Formula & Space group & Case & Theory & Remark & Result \\
\hline
calcium zinc chloride (CaZn₂Cl₆) & No. 12 & - & r²SCAN+rVV10 & - & volume 26.1 Å^3/atom \\
copper tin silicide (Cu₆SnSi) & No. 25 & - & r²SCAN & - & modulus of rigidity (G) 51.2 GPa; Young modulus 137 GPa; Poisson's ratio (μ) 0.34; density 8.51 g/cc; hydrostatic bulk modulus 137 GPa; universal anisotropy factor A_U 0.51 \\
FePt₆Ag intermetallic & No. 123 & - & r²SCAN & metallic, and in good metals electrons carry most of the heat & B/G ratio 3.21; longitudinal sound velocity 4.24 km s⁻¹; transverse acoustic velocity 1.99 km s⁻¹; mean sound speed 2.24 km s⁻¹; Debye characteristic temperature 269 K; lower limit of lattice thermal conductivity 0.75 W/(m·K) \\
barium platinum phosphide (Ba₂PtP₂) & No. 12 & - & r²SCAN+rVV10 & - & number of electrons in occupied 5p states per Ba atom 6.0; occupied Ba 5p band centre relative to E_F -13.42 eV; number of electrons in occupied 5d states per Pt atom 9.1; occupied Pt 5d band centre relative to E_F -3.44 eV; number of electrons in occupied 3p states per P atom 4.3; occupied P 3p band centre relative to E_F -2.63 eV \\
Ba2Ag & C2/m & - & r²SCAN & - & modulus of rigidity (G) 7.5 GPa; Young modulus 19.0 GPa; Poisson's ratio (μ) 0.26; density 4.57 g/cc; hydrostatic bulk modulus 13.0 GPa; universal anisotropy factor A_U 0.37 \\
CsCrPuO6 & Imma & - & r²SCAN+U & - & formation enthalpy -2.18 eV per atom \\
sodium lanthanum technetium oxide (NaLaTc₂O₈) & No. 82 & - & r²SCAN shifted to the HSE06 gap & - & static refractive index n(0) 2.22; electronic part of the relative permittivity (ε_el) 4.91; index of refraction at 589 nm 2.12; long-wavelength birefringence 0.097; birefringence at 589 nm 0.236; threshold energy for direct absorption of 1 per micrometer 1.72 eV \\
rubidium manganese chromium selenide (RbMnCrSe₃) & No. 11 & - & r²SCAN+rVV10 & - & volume 25.1 Å^3/atom \\
C₁₇H₁₃ClN₄O & No. 2 & - & r²SCAN+rVV10 & - & electron DOS effective mass 7.5 mₑ; conduction band effective density of states N_c at 300 K 5.1e+20 per cm³; energy separation to the next conduction band 0.15 eV; m_h 6.0 mₑ; hole density-of-states effective mass 5.8 mₑ; effective density of states at the valence band edge at 300 K 3.5e+20 per cm³ \\
zirconium cobalt arsenide (Zr₃CoAs₂) & No. 62 & - & r²SCAN & - & formation enthalpy -0.97 eV per atom \\
C₁₃H₁₁CuN₃O₅S & No. 1 & - & r²SCAN+rVV10 & - & electron DOS effective mass 17 mₑ; conduction band effective density of states N_c at 300 K 1.7e+21 per cm³; gap to the next-higher conduction band in the same spin channel 0.68 eV; energy separation to the opposite-spin conduction band minimum 0.01 eV; hole density-of-states effective mass 12 mₑ; effective density of states at the valence band edge at 300 K 1e+21 per cm³ \\
Ge2 Sb2 Y5 & No. 64 & 121Sb Mössbauer resonance & r²SCAN+rVV10 & - & isomeric shift of Sb referred to InSb 1.51 mm/s; signed quadrupole coupling constant (QCC) of Sb 1.80 mm/s; antimony electric field gradient (V_zz) -4.11 ×10²¹ V/m²; electric field gradient asymmetry η at the antimony nucleus 0.64 \\
Sr3Ir4Zn4 & I-43m & - & r²SCAN & - & real part of the dielectric function at 633 nm -11; ε_2 at 633 nm 21 \\
Pm1 S4 Si1 Tl1 & No. 11 & - & r²SCAN+rVV10 & - & volume 24.6 Å^3/atom \\
lanthanum cobalt oxide (La₄CoO₈) & No. 15 & - & r²SCAN+U & - & elastic modulus c11 207 GPa; elastic modulus c12 38.0 GPa; elastic modulus c13 82.1 GPa; elastic modulus c22 208 GPa; elastic modulus c23 82.4 GPa; elastic modulus c33 216 GPa \\
C₂H₉Ag₂N₂S₃Sb & No. 7 & - & r²SCAN+rVV10 & - & electron band mass 1.20 mₑ \\